Ti₂ZrHfO₈ (C222) was studied in HSE, where its calculated direct gap E_g,dir equals 3.695 eV.